In the lab, GeTe (R3m) shows a density of 6.14 g/cm³. Within r²SCAN+D4, hexagonal GeTe [P6<sub>3</sub>/mmc] is found to have a density of 6.18 g/cm³ and a states at Fermi level of 0.13 per eV per atom.
LiSi2B [C2221] was studied in PBE, where its density equals 2.33 g/cm³, its energy above competing phases equals 73 meV/atom, its cohesive energy equals 4.32 eV/atom and its states at Fermi level equals 0.03 per eV per atom.
Within r²SCAN+rVV10, trigonal MnNi<sub>2</sub>O<sub>6</sub> [P-31m] is found to have a density of 5.00 g/cm³, an energy above competing phases of 60 meV/atom and a cohesive energy of 4.64 eV/atom.
Within r2SCAN, orthorhombic CuGe<sub>3</sub>Na<sub>2</sub>Y<sub>3</sub> [Amm2] is found to have a density of 4.96 g/cm³, a cohesive energy of 3.94 eV/atom and a states at Fermi level of 0.07 per eV per atom.
rhombohedral AgO<sub>2</sub>Tl [R-3m] was studied in r2SCAN, where its density equals 8.78 g/cm³, its cohesive energy equals 3.21 eV/atom and its states at Fermi level equals 0.126 per eV per atom.
In experiments on O2Ti (P42/mnm), the density is 4.25 g/cm³ (rutile, synthetic) and the cohesive energy is 6.5805 eV per atom (rutile, 0 K). Within PBE, rutile (O<sub>2</sub>Ti) is found to have a density of 4.15 g/cm³, an energy above competing phases of 39 meV/atom and a cohesive energy of 6.86 eV/atom.
orthorhombic KMo<sub>4</sub>O<sub>12</sub> [Cmm2] was studied in r²SCAN+rVV10, where its density equals 3.90 g/cm³, its energy above competing phases equals 20 meV/atom, its cohesive energy equals 5.63 eV/atom and its states at Fermi level equals 0.08 per eV per atom.
monoclinic CoCuO<sub>6</sub>Se<sub>2</sub> [P2<sub>1</sub>/c] was studied in r²SCAN+U, where its density equals 5.45 g/cm³ and its energy above competing phases equals 21 meV/atom.
orthorhombic H<sub>9</sub>NiSc<sub>2</sub> [Immm] was studied in r2SCAN, where its density equals 3.41 g/cm³, its energy above competing phases equals 332 meV/atom, its cohesive energy equals 2.90 eV/atom and its states at Fermi level equals 0.17 per eV per atom.
Experimentally, PRhS (pyrite type) has a density of 6.14 g/cm³ (298 K, X-ray density). orthorhombic PRhS [Pca2<sub>1</sub>] was studied in r²SCAN+rVV10, where its density equals 6.11 g/cm³, its energy above competing phases equals -221 meV/atom and its cohesive energy equals 5.04 eV/atom.
Within r²SCAN+rVV10, hexagonal Cl<sub>2</sub>CuNa<sub>3</sub>Se [P6<sub>3</sub>/mmc] is found to have a density of 3.19 g/cm³, an energy above competing phases of 23 meV/atom and a cohesive energy of 3.36 eV/atom.
hexagonal FeLu<sub>6</sub>Pb<sub>2</sub> [P-62m] was studied in r2SCAN, where its density equals 10.81 g/cm³, its energy above competing phases equals 22 meV/atom and its cohesive energy equals 4.37 eV/atom.
Within r2SCAN, orthorhombic AlEuIr<sub>4</sub> [Cmmm] is found to have a density of 15.18 g/cm³, an energy above competing phases of 241 meV/atom, a cohesive energy of 6.11 eV/atom and a states at Fermi level of 1.18 per eV per atom.
LaTaSiO6 [P1] (no spin) was studied in PBE, where its density equals 6.07 g/cm³ and its cohesive energy equals 7.03 eV/atom.
NBrCl4 [R3m] was studied in r²SCAN+D4, where its density equals 2.51 g/cm³ and its energy above competing phases equals 341 meV/atom.
hexagonal At<sub>6</sub>CeCs<sub>2</sub> [P6<sub>3</sub>mc] was studied in r²SCAN+rVV10, where its density equals 6.30 g/cm³ and its energy above competing phases equals 4 meV/atom.
Ag3FeI6 [R-3] was studied in r²SCAN+rVV10, where its density equals 6.18 g/cm³, its energy above competing phases equals 46 meV/atom and its cohesive energy equals 2.56 eV/atom.
orthorhombic NiSiZr [Pnma] was studied in r2SCAN, where its density equals 6.63 g/cm³, its energy above competing phases equals -36 meV/atom, its cohesive energy equals 5.94 eV/atom and its states at Fermi level equals 0.16 per eV per atom.
monoclinic F<sub>5</sub>FeK [C2/c] was studied in r²SCAN+U, where its density equals 3.10 g/cm³ and its energy above competing phases equals -6 meV/atom.
Within PBEsol, hexagonal AlTiZr [P6<sub>3</sub>/mmc] is found to have a density of 5.09 g/cm³ and a states at Fermi level of 0.99 per eV per atom.
Within r²SCAN+rVV10, monoclinic Bi<sub>2</sub>Cs<sub>4</sub>Hg [P2<sub>1</sub>/m] is found to have a density of 5.58 g/cm³, an energy above competing phases of 7 meV/atom and a cohesive energy of 1.80 eV/atom.
Within r2SCAN, tetragonal BaBi<sub>2</sub>Mn<sub>2</sub> [I4/mmm] is found to have a density of 7.36 g/cm³, an energy above competing phases of -20 meV/atom and a cohesive energy of 3.16 eV/atom.
orthorhombic H<sub>7</sub>Mg<sub>2</sub>Mn [Fmm2] was studied in PBE, where its density equals 2.49 g/cm³, its energy above competing phases equals 7 meV/atom and its cohesive energy equals 2.46 eV/atom.
orthorhombic Fe<sub>4</sub>LuSi<sub>2</sub> [Cmmm] was studied in r2SCAN, where its density equals 7.59 g/cm³, its energy above competing phases equals 112 meV/atom, its cohesive energy equals 4.91 eV/atom and its states at Fermi level equals 0.80 per eV per atom.
Experimentally, Bi2HgS4 (C2/m) has a density of 7.02 g/cm³ (grumiplucite, calculated from X-ray cell). Within r²SCAN+rVV10, grumiplucite (Bi2HgS4) [C2/m] is found to have a density of 6.99 g/cm³, an energy above competing phases of -11 meV/atom and a cohesive energy of 3.00 eV/atom.
Within PBE, orthorhombic NiSiYb<sub>2</sub> [Amm2] is found to have a density of 8.33 g/cm³, an energy above competing phases of 28 meV/atom, a cohesive energy of 3.67 eV/atom and a states at Fermi level of 1.23 per eV per atom.
orthorhombic CoF<sub>7</sub>Sn [Cmcm] was studied in r²SCAN+U, where its density equals 4.29 g/cm³ and its energy above competing phases equals 1 meV/atom.
triclinic Rb<sub>2</sub>(OH)<sub>2</sub>·H<sub>2</sub>O [P1] was studied in r²SCAN+rVV10, where its density equals 3.27 g/cm³ and its cohesive energy equals 3.54 eV/atom.
cubic Fe<sub>7</sub>Pt [Im-3m] was studied in r2SCAN, where its density equals 9.84 g/cm³, its energy above competing phases equals 0 meV/atom, its cohesive energy equals 4.91 eV/atom and its states at Fermi level equals 0.33 per eV per atom.
monoclinic Ge<sub>2</sub>O<sub>6</sub>Si [C2] was studied in r²SCAN+rVV10, where its density equals 3.86 g/cm³, its energy above competing phases equals 77 meV/atom and its cohesive energy equals 5.55 eV/atom.
cubic CaFeO<sub>3</sub> [Im-3] was studied in r2SCAN, where its density equals 4.52 g/cm³, its energy above competing phases equals 15 meV/atom, its cohesive energy equals 5.31 eV/atom and its states at Fermi level equals 0.18 per eV per atom.
rhombohedral CrInO<sub>2</sub> [R-3m] was studied in r²SCAN+U, where its density equals 6.53 g/cm³, its energy above competing phases equals 23 meV/atom and its states at Fermi level equals 0.01 per eV per atom.